First-principles data

Calculations on the etch step (*Si)2(*SiF)GeF + HF(g) → (*Si)(*SiF)GeF2 + *SiH (HF breaking the Ge-Si back bond; Ge in place of the reacting Si atom) on F-terminated Si(100)-(2×1), one F per dimer atom (1.18 nm² supercell) with rev-vdW-DF2//r²SCAN+rVV10 (remark: not checked against measurements) yield a binding energy of the reactant on the surface before reaction (negative if bound) of -0.50 eV and an energy change from the separated reactants to the product of 0.11 eV.
Calculations on the reaction Ge2H6(g) + Cl* → GeH3* + GeH3Cl(g) (exchange with a surface group; the two bonds swap partners) at a surface Ge atom next to Ge on Si(001) surface with a 2×1 surface unit cell and Cl termination (2.36 nm² supercell) with r²SCAN+rVV10 (remark: not checked against measurements) yield a pre-reaction adsorption energy, negative when bound of -0.23 eV, an energy of reaction between isolated reactants and isolated products of -0.31 eV and a reaction energy excluding product desorption (separated reactants to adsorbed products) of -0.22 eV.
Calculations on the reaction O-H* + SiMe3(NMe2) → O-SiMe3* + HNMe2 (first ligand exchange) on dried amorphous SiO2, with strained, exposed Si and 1.4 free OH per nm² (1.45 nm² supercell) with r²SCAN+rVV10 (remark: not checked against measurements; a more strongly bound state lies off this path; one patch of a glass that a learned potential made) yield a pre-reaction adsorption energy, negative when bound of -1.01 eV.